First-principles data

| compound | symmetry | case | theory | result |
|---|---|---|---|---|
| Mg5TiSn2 | C222 | lattice fixed to that of Mg5TiAl2 | r²SCAN | mean distance to the closest neighbouring atom 3.011 Å; average Sn-site bond length (12 nearest neighbors) 3.036 Å |
| AlScIrPt | F-43m | lattice fixed to that of MgScIrPt | r²SCAN | mean distance to the closest neighbouring atom 2.751 Å; average Al-site bond length (8 nearest neighbors) 2.751 Å |
| Sc2Se3 | Pnma | +4.5% biaxial strain parallel to (001), zero out-of-plane strain | HSE06 | mean distance to the closest neighbouring atom 2.779 Å; minimum distance from Se to its nearest neighbors 2.761 Å; longest Se bond length in the first coordination shell 3.131 Å |
| Zr2Al | I4/mcm | +4.5% uniaxial strain along [100], other dimensions held | r²SCAN | mean distance to the closest neighbouring atom 2.882 Å; minimum distance from Al to its nearest neighbors 2.703 Å; longest Al bond length in the first coordination shell 2.986 Å |